r²SCAN+rVV10//rev-vdW-DF2 gives CH3CCHC(a) → CH2CCHC(a) + H(a) on the Ru(10-11) facet (remark: not checked against measurements) a surface reaction energy ΔE, each adsorbate in its own cell of -0.31 eV.
ωB97M-V//r²SCAN+rVV10 gives the reaction O-H* + APTES → O-Si(OEt)2(C3H8N)* + EtOH (APTES = (3-aminopropyl)triethoxysilane) on SiOCH model surface of methylated a-SiO2 (2.8 Si-CH3/nm², 1.4 OH/nm²) (1.45 nm² periodic slab model) (remark: not checked against measurements; one patch of a glass that a learned potential made; the slab may have a lower form) a reaction energy with the products still adsorbed, referenced to the separated reactants of -1.15 eV, a ΔE, separated reactants → separated products of -0.60 eV, an overall energy change from isolated reactants to isolated products (with annealing of the surface) of -0.91 eV and a product desorption energy of 0.55 eV.
optB88-vdW//r²SCAN+rVV10 predicts that the reaction N-H* + HfCp(NMe2)3 → N-Hf(C5H5)(NMe2)2* + HNMe2 (HfCp(NMe2)3 = (cyclopentadienyl)tris(dimethylamido)hafnium) at a full inhibitor layer of methanesulfonic acid (bound by MeSO3H + NH2* → CH3SO3* + NH3; 3.4 per nm²) on amorphous Si3N4 surface with 4.3 NH2 nm⁻² and 4.3 NH nm⁻² (1.16 nm² periodic slab model) (remark: not checked against measurements; a spectator ligand has slipped on or left its metal; its edge-sharing tetrahedra may be unusually reactive; one patch of a glass that a learned potential made; the slab has a lower form) has a reaction energy with the products still adsorbed, referenced to the separated reactants of 1.44 eV and a ΔE, separated reactants → separated products of 1.61 eV.
rev-vdW-DF2 predicts that PH* → H* + P* on Si-terminated NiSi2(111) (remark: not checked against measurements) has a surface reaction energy ΔE, each adsorbate in its own cell of -0.51 eV.